Simulation summary

Cs3Cl2Br (P-3m1, No. 164), (11-20) surface plane, film thickness 9.9 Å; LAK (remark: doubtful: it includes the strain energy of another functional's geometry); surface energy γ: 0.24 J/m2
KCN (Cc, No. 9), (010) surface plane, film thickness 8.7 Å; PET-OMAD-S (machine-learned potential); surface energy γ: 0.17 J/m2
Hf3N4 (C2/m, No. 12), (001) surface plane, film thickness 16.2 Å; hybrid DFT (HSE06); surface energy γ: 1.40 J/m2
Cd2ZnS2Te (Cm, No. 8), (010) surface plane, film thickness 4.1 Å; PET-OMat-S (machine-learned potential); surface energy γ: 0.19 J/m2
Rh4CoNi5 (C2/m, No. 12), (100) surface plane, film thickness 12.8 Å; r2SCAN+rVV10 (remark: doubtful: it includes the strain energy of another functional's geometry); surface energy γ: 2.70 J/m2
NbAu (P4/mmm, No. 123), (110) surface plane, film thickness 6.0 Å; DFT (PBEsol); surface energy γ: 2.09 J/m2
CePd2In (P63/mmc, No. 194), (10-10) surface plane, film thickness 8.0 Å; PET-OMat-S (machine-learned potential); surface energy γ: 1.06 J/m2
SrLaO4 (Cm), (010) surface, 8.1 Å film; HISS (remark: doubtful: it includes the strain energy of another functional's geometry); surface energy γ: 0.70 J/m2
CaAg2GeSi (I4mm, No. 107), (100) surface plane, film thickness 4.3 Å; HSE03 (remark: doubtful: it includes the strain energy of another functional's geometry); surface energy γ: 0.97 J/m2
CsSnF3 (Pnma), (010) surface, 6.8 Å film; DFT (PBEsol); surface energy γ: 0.21 J/m2
MgIrGe (P4/nmm, No. 129), (100) surface plane, film thickness 12.2 Å; DFT (PBEsol); surface energy γ: 1.43 J/m2
MgLa2HfO6 (R-3, No. 148), (11-20) surface plane, film thickness 8.6 Å; BEEF-vdW (remark: doubtful: it includes the strain energy of another functional's geometry); surface energy γ: 1.13 J/m2
La2WMoC3 (Cm, No. 8), (010) surface plane, film thickness 3.4 Å; DFT (PBEsol); surface energy γ: 1.75 J/m2
MgPb2S3 (P-3m1, No. 164), (11-20) surface plane, film thickness 12.0 Å; PET-MAD-S 1.6 (machine-learned potential) (remark: doubtful: the cells may differ in a second way, such as a distortion that only some of them made, so their differences needn't come from the stated change); surface energy γ: 0.40 J/m2
Rb2CdZn2O4 (C2/m), (110) surface, 13.1 Å film; DFT (PBEsol) (remark: doubtful: the reference from which the result counts may be unsound); surface energy γ: 0.47 J/m2
ordered Zr0.5Ti0.5Si0.5Ge0.5 (Pm, No. 6), (010) surface plane, film thickness 5.5 Å; vdW-DF3-opt2 (remark: doubtful: it includes the strain energy of another functional's geometry); surface energy γ: 1.86 J/m2
perovskite GdInO3, (100) surface plane, film thickness 8.8 Å; SevenNet-0+D3(BJ) (machine-learned potential); surface energy γ: 1.40 J/m2
AgIn2AsSe2 (I-4m2, No. 119), (100) surface plane, film thickness 10.7 Å; GAM; surface energy γ: 0.36 J/m2
U2Co2Sn (P4/mbm, No. 127), (100) surface plane, film thickness 7.2 Å; DFT-LDA (remark: doubtful: it includes the strain energy of another functional's geometry); surface energy γ: 1.98 J/m2
ordered Ga0.5Al0.5P0.5Sb0.5 (Cm, No. 8), (010) surface plane, film thickness 4.1 Å; MACE-MPA-0 (machine-learned potential); surface energy γ: 0.43 J/m2
Li4CaSb2 (R-3m), (11-20) surface, 9.3 Å film; r2SCAN+rVV10 (remark: doubtful: it includes the strain energy of another functional's geometry); surface energy γ: 0.69 J/m2
BaPt2As (I-42d, No. 122), (110) surface plane, film thickness 5.5 Å; PET-OMAD-S (machine-learned potential); surface energy γ: 0.89 J/m2
SrMg2Ag4 (I4/mmm), (100) surface, 14.3 Å film; BLYP (remark: doubtful: it includes the strain energy of another functional's geometry); surface energy γ: 0.57 J/m2
Sc3AuO6 (P-1, No. 2), (100) surface plane, film thickness 9.6 Å; DFT (r2SCAN); surface energy γ: 1.50 J/m2
Ti5MoRu4 (P4/mmm), (101) surface, 12.0 Å film; DFT (PBEsol); surface energy γ: 3.09 J/m2
Rh2Ge (Pnma, No. 62), (100) surface plane, film thickness 5.4 Å; DFT (r2SCAN); surface energy γ: 1.82 J/m2
V3C2 (R-3c, No. 167), (0001) surface plane, film thickness 9.1 Å; DFT (PBEsol); surface energy γ: 3.78 J/m2
MgS2 (Pa-3, No. 205), (001) surface plane, film thickness 6.1 Å; DFT (r2SCAN); surface energy γ: 0.44 J/m2
CsAuF6 (R-3m, No. 166), (11-20) surface plane, film thickness 8.1 Å; hybrid DFT (HSE06); surface energy γ: 0.06 J/m2
MgPd3Au3 (P63/m, No. 176), (10-10) surface plane, film thickness 12.8 Å; r2SCAN+D3(BJ)-ATM; surface energy γ: 1.52 J/m2
Mg6AgAl (I4/mmm, No. 139), (100) surface plane, film thickness 6.7 Å; SG4 (remark: doubtful: it includes the strain energy of another functional's geometry); surface energy γ: 0.89 J/m2
RuRh3 (Pm-3m, No. 221), (111) surface plane, film thickness 8.7 Å; DFT (r2SCAN); surface energy γ: 2.36 J/m2